Calculated properties

crystal  symmetry  method  remark  net spin moment [μ_B/atom]
Sr3SmZr4F25  #8  PBE0  4f moments left out  0.0
RbCuAlF6  #99  r2SCAN meta-GGA  -  0.0
Cs2MnGeF6  #38  r2SCAN+rVV10  -  0.0
NiPd2S6  #14  r2SCAN+rVV10  -  0.0
Ac2MgSb4  #49  r2SCAN+rVV10  -  0.0
NaTl3Se4  I422  r2SCAN meta-GGA  -  0.0
GdPd6Ag  #123  r2SCAN meta-GGA  the magnetic order is undecided  0.9
NaFe2P2  #139  r2SCAN meta-GGA  -  0.0